1. molybdenum dioxide (I4/m, tetragonal): r2SCAN visible light transmittance of a film 200 nm thick 9 %